Computed values

formula	space group	functional	mean density of states in a window of roughly ±0.2 eV centred on EF [states/eV per atom]
RhBi4	P4/nbm	HSE12s	0.488